When AlBaBO$_{3}$F$_{2}$ [P$\bar{6}$2c] is calculated with PBEsol, the conduction-band effective mass is 0.45 m₀. When AgLi$_{4}$Cl$_{5}$ [R$\bar{3}$m] (+2% uniaxial strain parallel to [11$\bar{2}$0]) is calculated with PBE, the conduction-band effective mass is 0.71 m₀. When a free-standing 2D crystal of BiSbTe$_{3}$ is calculated with TPSS, the conduction-band effective mass is 0.10 m₀. We ran PBE on MoSeTe [P6$_{3}$mc] and found that its conduction-band effective mass is 0.50 m₀. When B2S2Te [I41md] (at 4.5 GPa) is calculated with PBEsol (remark: doubtful), the conduction-band effective mass is 0.89 m₀. When Fe$_{2}$Se$_{3}$O$_{9}$ [P6$_{3}$/m] is calculated with r2SCAN (remark: not the ground state), the conduction-band effective mass is 1.87 m₀. When Sn$_{2}$YKO$_{6}$ [Fm$\bar{3}$m] is calculated with LDA, the conduction-band effective mass is 0.19 m₀. When Al$_{3}$GaZn$_{2}$O$_{8}$ [Cm] (under biaxial strain of -1.5% in the (010) plane) is calculated with PBE+D4, the conduction-band effective mass is 0.33 m₀. We ran MS2 on Al$_{2}$PSb [P3m1] and found that its conduction-band effective mass is 0.19 m₀. We ran PBE on HfGeSi$_{2}$O$_{8}$ [Cmm2] and found that its conduction-band effective mass is 0.44 m₀. When Ga$_{6}$InAlAs$_{8}$ [I$\bar{4}$2m] (+1% axial strain along [100] at fixed cross-section) is calculated with LDA, the conduction-band effective mass is 0.03 m₀. When NaLaO2 [R-3m] is calculated with AM05, the conduction-band effective mass is 0.45 m₀. When CuC$_{5}$N$_{3}$H$_{4}$S [P2$_{1}$] (at 6 gigapascals) is calculated with PBE+D3 (remark: doubtful), the conduction-band effective mass is 2.39 m₀. When alpha-LiSiNO is calculated with PBE, the conduction-band effective mass is 0.50 m₀. When a free-standing 2D crystal of Zr$_{4}$S$_{5}$Se$_{3}$ (biaxial in-plane strain ε = +3.2%) is calculated with LDA (remark: doubtful), the conduction-band effective mass is 0.53 m₀. When scandium orthotantalate [Cmc2$_{1}$] (at 5 gigapascals) is calculated with PBEsol (remark: doubtful), the conduction-band effective mass is 1.91 m₀.